First-principles data

[RPBE] Si substituting for Cu at the (211) twin boundary in θ-CuAl2, one solute atom per 0.74 nm² (remark: not checked against measurements): minimum segregation energy over all sites, relative to a substitutional site in bulk CuAl2 (negative if bound) = -0.13 eV